{"compound": "PF₂(ads) → PF(ads) + F(ads) on Si-terminated Mo₃Si(110)", "method": "RPBE//rev-vdW-DF2", "remark": "not checked against measurements", "reaction energy with each species adsorbed separately [eV]": -0.51}
{"compound": "the reaction CH3NH* → CH2NH* + H* on Sc/Si-terminated ScSi(010) (axes c < a < b)", "method": "RPBE//rev-vdW-DF2", "activation energy from the adsorbed reactant [eV]": 1.42}
{"compound": "gaseous W(NtBu)", "system": "name: (tert-butylimido)tungsten", "method": "ωB97M-V//ωB97X-D3(BJ)", "energy change of the cation on relaxation from the neutral geometry [eV]": -0.02, "change in anion energy upon geometry optimization from the neutral structure [eV]": -0.22}
{"compound": "amorphous multicomponent oxide with In, Ga and Zn cations in a mole ratio of 2:2:1", "system": "O atom (bonded to 3 In and 1 Ga at 1.88 to 2.40 Å), no defects, quench #3", "method": "HSE06 on r2SCAN geometries", "remark": "such values missed their lab check; a learned potential made the glass", "¹⁷O C_Q [MHz]": 2.78}